Within DFT-PBEsol, tetragonal Na2CdPbO4 (space group I-42m) is found to have a volume of 16.5 Å³ per atom.